Calculated properties

| crystal | functional | calculated E_gap [eV] |
|---|---|---|
| LiNbO3-type ZnGeO3 | HSE06@PBE | 3.1 |